First-principles data

Formula; Symmetry; System; Method; Remark; Result
Ba4C4BrCl; C2, #5; -; DFT-PBEsol; -; theoretical band gap 0.00 eV
LaMn2GeSi; I4mm, #107; (100) facet, slab thickness = 6.0 Å; DFT-PBEsol; -; total magnetic moment per atom 0.84 μ_B/atom
La6Sc3Pd2Ir10Sb9; P2, #3; distant pair; r2SCAN+SOC; -; electronic density of states near the Fermi level (within about 0.4 eV) 0.590 states/eV per atom
BaAu2InSn; I-4m2, #119; (100) facet, slab thickness = 6.9 Å; HSEsol; -; E_vac − E_F 3.63 eV
AuInCr4S8; F-43m, #216; neutral Cr self-interstitial (Cr_i), 28-atom supercell, elemental reference states; hybrid DFT (HSE06); doubtful: it includes the strain energy of another functional's geometry; formation enthalpy 1.99 eV
Zr3C; R-3m, #166; (11-20) facet, slab thickness = 8.1 Å; DFT-PBEsol; -; E_vac − E_F 3.22 eV
FrAgS; Cmcm; neutral Fr vacancy, 24-atom cell; hybrid DFT (HSE06); -; "theoretical widest DOS gap near the Fermi level E_F 2.745 eV; theoretical energy gap between occupied and unoccupied states 0.000 eV"
Mn2CoNi5; P4/mmm, #123; neutral vacancy on the Mn sublattice (V_Mn) (next to 4 Co and 8 Ni), 32-atom supercell, elemental reference states; DFT (r2SCAN); -; formation enthalpy 2.51 eV
Sc3Ir2Co; P-3m1; (10-10) surface, 7.7 Å film; hybrid DFT (HSE06); -; theoretical band gap 0.00 eV
ferroferric oxide (Fe3O4); Amm2, #38; Fe-site Re (Re_Fe) (site 1 of 2), site fraction 1/18; DFT (r2SCAN); doubtful: the cells may differ in a second way, such as a distortion that only some of them made, so their differences needn't come from the stated change; energy of substitution 2.18 eV
MgCd7Se4Te4; Cm, #8; close dopant pair; r2SCAN+D3(BJ)-ATM; -; "theoretical widest DOS gap near the Fermi level E_F 0.834 eV; theoretical energy gap between occupied and unoccupied states 0.834 eV"
MgCdB4; Pmmm, #47; -; DFT-PBEsol; -; "electronic density of states near the Fermi level (within about 0.4 eV) 0.211 states/eV per atom; alloy formation enthalpy from the P6/mmm parent compounds MgB2 and CdB2 6.030 meV/atom"